DFT results

| Formula | Space group | Theory | Volumetric mass density [g/cm^3] | Formation energy ΔE_cp relative to the most competing phases [meV/atom] | Atomisation energy per atom [eV atom⁻¹] | measured |
|---|---|---|---|---|---|---|
| hexagonal barium dichloride | - | r²SCAN | 3.92 | 7 | 4.49 | BaCl2 (Pnma): cohesive energy = 304.6 kcal/mol; BaCl2 (α, Pnma): density = 3.856 g/cm³ |
| CsUVO₆ | P2₁/c | r2SCAN+rVV10 | 5.59 | -64 | 6.17 | density = 5.51 g/cm³ (margaritasite) |